Computed values

Formula, Space group, System, Functional, Remark, Result
the (110) twin boundary in monoclinic ZrO2, -, -, DFT (r2SCAN), a lower structure may exist, r_min(O–O) 2.50 Å; shortest O–Zr separation 2.02 Å; r_min(Zr–Zr) 3.32 Å
Re(0001) with 1.0 Br per nm² on its terrace, -, "etch step *Re + *Br → ReBr(g) (the Re is an adatom, and takes Br from the terrace), 1.05 nm² cell", rev-vdW-DF2//r²SCAN+rVV10, not checked against measurements, "surface reaction energy before product desorption 0.35 eV; reaction energy, final state the adsorbed product in its most stable form found -0.07 eV"
gaseous SiF(OH)3, -, name: fluorotrihydroxysilane, ωB97X-D3(BJ), -, Hirshfeld atomic charge of Si 0.59 e; Hirshfeld atomic charge of F -0.20 e; sum of the O and H Hirshfeld charges in each hydroxo ligand -0.14 e
"(La,Ti):HfO₂, tetragonal P42/nmc, 12.5% La plus 6.25% Ti cation-site substitution with compensating vacancies on 3.12% of O sites", -, "stress-free, one quasi-random Hf26La4Ti2O62 cell", r²SCAN+rVV10, "the tetragonal cell is distorted, and is tetragonal only on average", mean Bader charge on La atoms 2.15 e; mean Bader charge on Hf atoms 2.72 e; mean Bader charge on Ti atoms 2.32 e; mean Bader charge on O atoms -1.36 e
O-site vacancy in 1:1 In:Zn amorphous oxide (cation atomic ratio), -, "162-atom sample no. 5, Fermi level at the conduction band minimum, against ½O2", DD-PBE0, a learned potential made the glass; not checked against measurements; corrected for the glass's own relaxation, "combined formation (lowest) and long-range migration energy, E_f + E_b, in the +2 charge state 3.37 eV"
PtAg3, Pm-3m, r2SCAN structure, LAK + Boltzmann transport with a constant mean free path, the same calculation in r2SCAN missed its lab check, "295 K ordinary Hall coeff. (low field, − for electrons, + for holes) -0.595 ×10⁻¹⁰ m³/C"
Ti-for-Hf substitution in a freestanding 1T-phase HfS₂ monolayer, -, -, dielectric-dependent range-separated hybrid r²SCAN, a charge is only barely stable; such values missed their lab check, charge-state transition level (-/2-) referenced to the VBM 3.05 eV; charge-state transition level (-/2-) under the CBM 0.01 eV; charge-state transition energy E(-1/-2) on the absolute vacuum scale -4.45 eV
bare Cu(111), -, "surface Cu atom (bonded to 9 Cu, and to O of the adsorbate; 0.1 Å above the adsorbate-free surface's top heavy atom; one of 7 alike) beside the adsorbed product of the step RuO4 → RuO3* + O*, coverage 1.14 per nm²", r²SCAN+rVV10, the product may have lower forms, minimum bond distance r_min(Cu–Cu) 2.47 Å; largest bond length d(Cu–Cu) 2.63 Å; copper–oxygen bond distance to the adsorbate 1.99 Å
amorphous InGaZnO4 (cooled at 3 K/ps), -, "Ga atom (bonded to 4 O; 2.85 Å from the defect) at an O vacancy holding two H (charge 0; as two H on metals; the missing O was bonded to 2 In and 1 Zn; nearest metals In at 2.0 Å, In at 2.1 Å, Zn at 2.2 Å, Ga at 2.9 Å and Zn at 3.3 Å)", LAK on r²SCAN geometries, such values missed their lab check; a learned potential made the glass, ⁷¹Ga C_Q 23.3 MHz
elementary step SiI₃N(CH₃)₂* + * → SiI₂N(CH₃)₂* + I* on C54-TiSi₂(111) with Si termination, -, -, harmonic transition-state theory on optB88-vdW//rev-vdW-DF2, the same calculation in rev-vdW-DF2 missed its lab check on barriers, "log10 of the forward rate constant in s⁻¹ at 200 °C 9.2; log10 of the forward rate constant in s⁻¹ at 300 °C 9.7; log10 of the forward rate constant in s⁻¹ at 400 °C 10.1; log10 of the backward rate constant in site⁻¹ s⁻¹ at 300 °C and unit coverages -0.5; log10 γ at 300 °C, γ = reaction probability per gas-surface collision -0.6"
gaseous Zn2Cl4 in the saturated vapor over solid ZnCl2, -, "framework structure, space group I-42d, 2 formula units per primitive cell", r²SCAN+rVV10//rev-vdW-DF2, the same calculation in rev-vdW-DF2 missed its lab check on differences between like compounds; melting and decomposition are ignored, mole fraction in the saturated vapor at a total pressure of 1 Torr 0.015
AlBr2I adsorbed on Al-terminated Al3Ta(110), -, -, r²SCAN+rVV10//rev-vdW-DF2, the same calculation in rev-vdW-DF2 missed its lab check, "ΔE_ads (negative for stable adsorption) -2.63 eV; formation energy relative to Al(s), HBr(g), HI(g) and H₂(g) -5.65 eV"
gas-phase reaction GeMe3(iPr) → GeHMe3 + propene, -, -, transition-state theory on ωB97M-V//PBE0-D3(BJ), not checked against measurements, decadic logarithm of k∞ in s⁻¹ at a temperature of 200 °C -30.6; decadic logarithm of k∞ in s⁻¹ at a temperature of 300 °C -22.9; decadic logarithm of k∞ in s⁻¹ at a temperature of 400 °C -17.5
restructured amorphous SiO₂ surface bearing OH groups following uptake of 4.1 HCl per nm², -, "reaction HCl(g) → HCl(surface, split or whole), 1.45 nm² cell", rev-vdW-DF2//r²SCAN+rVV10, "not checked against measurements; a rebuilt layer, which a real surface needn't reach; one patch of a glass that a learned potential made", mean reaction energy between zero coverage and this coverage -0.47 eV; average ΔE of reaction over the coverage range from 2.8 per nm² to the present coverage -0.38 eV
gas-phase dissociative electron attachment e⁻ + WO(NMe2) → W(NMe2)⁻ + O, -, -, PBE0-D3(BJ)//ωB97X-D3(BJ), not checked against measurements, thermodynamic threshold energy at 0 K 6.92 eV
orthorhombic PtSi, "Pnma, no. 62", Cu replacing Si (Cu_{Si}), LAK + defect scattering theory, "not checked against measurements; the crystal distorts easily, so it may depend on the cell", isotropic average of the dilute-limit defect resistivity per at.% 9.36 μΩ cm per at.%
gas-phase dissociative electron attachment e⁻ + AsH(tBu) → As(tBu) + H⁻, -, -, B2GP-PLYP-D3(BJ)//ωB97X-D3(BJ), not checked against measurements, thermodynamic threshold energy at 0 K 2.33 eV
diamond (111) face with all other surface sites capped by H atoms, -, "reaction H(g) + CH3* → CH2* + H2(g) (abstraction by a radical) at a surface C atom, a neighbouring C bears H, 0.88 nm² cell", r²SCAN+rVV10, not checked against measurements, "E_ads before reaction (negative = bound) -0.12 eV; reaction energy from separated reactants to separated products -0.34 eV; reaction energy ΔE, separated reactants → adsorbed products (before desorption) -0.38 eV; desorption energy of the gaseous product 0.05 eV"
"O-adsorbed Si-terminated NiSi₂(111) surface of the fluorite phase, 1 O atom per cell", -, "cut with its top layer 0.78 Å above the next (Ni) layer, 151 Å² surface cell", DFT (r2SCAN), not checked against measurements, share of surface-reflected electrons that conserve k∥ 0.97; share of reflected electrons that change band 0.24
"TiN (100), bare", -, "reaction [C4H7O]* + Mo(cht)(CO)3 → [C4H7O]Mo(cht)(CO)2* + CO (Mo(cht)(CO)3 = tricarbonyl(cycloheptatriene)molybdenum) at a full inhibitor layer of butanal (bound by butanal → C4H7O* + ½ H2; 5.6 per nm²), less one molecule per cell,, 1.78 nm² cell", rev-vdW-DF2//r²SCAN+rVV10, "not checked against measurements; a spectator ligand has slipped on or left its metal; from a constrained structure, not a true saddle; its electronic state is in doubt", E_a from the adsorbed state 2.14 eV
gaseous SnH2F2, -, name: difluorodihydridotin, ωB97X-D3(BJ), -, zero point energy (ZPE) 0.488 eV; lowest harmonic vibrational wavenumber 179 1/cm; maximum harmonic wavenumber ν̃_max 2058 1/cm
amorphous In-Ga-Zn-O (In:Ga:Zn = 2:2:1), -, "O atom (neighbours In at 2.02 Å (which has 5 O), In at 2.06 Å (5 O), In at 2.32 Å (6 O)), defect-free, quenched sample 3", HSE06 ΔSCF on r²SCAN geometries, not checked against measurements; a learned potential made the glass, O 1s core-level binding energy shift relative to the O average in the defect-free film -0.12 eV
Si, -, "substitutional Tc atom (Tc_{Si}), charge 0, spin 1/2, about D2d symmetry, nucleus: Si with 4 Si at 2.36 Å, 5.93 Å from the atom with the most spin, mean of 4 alike", hybrid DFT (HSE06), -, local spin population from Voronoi analysis 0.003 electrons; p contribution to the site's PAW-sphere spin magnetisation 0.001 electrons
the gas-phase dissociative ionization e⁻ + GeH2F → GeH2⁺ (as loosely held pieces) + F + 2 e⁻, -, -, PBE0-D3(BJ)//ωB97X-D3(BJ), not checked against measurements, thermodynamic threshold energy at 0 K 13.00 eV